DFT results

With HSE06 on r2SCAN geometries, we obtain for a Zn atom (bonded to 4 O; 3.93 Å from the defect) at an O vacancy (charge +2; the missing O was bonded to 3 In; nearest metals In at 2.2 Å, In at 2.3 Å, In at 2.4 Å, Zn at 2.8 Å and Ga at 3.4 Å) in amorphous InGaZnO4 (cooled at 3 K/ps) (remark: such values missed their lab check; a learned potential made the glass; includes a lasting rearrangement of the glass) a QCC C_Q for Zn-67 of 25.7 MHz.
With HSE06 on r2SCAN geometries, we obtain for a Zn atom (bonded to 3 O; to 4 O without the defect; 1.50 Å from the defect) at an O vacancy (charge 0; the missing O was bonded to 2 In and 2 Zn; nearest metals Zn at 1.5 Å, In at 1.9 Å, In at 2.4 Å, Zn at 2.6 Å and Zn at 3.0 Å) in amorphous indium zinc oxide with an atomic In:Zn ratio of 1:3 (remark: such values missed their lab check; a learned potential made the glass; it may ionize in a larger cell; includes a lasting rearrangement of the glass) a QCC C_Q for Zn-67 of -11.3 MHz.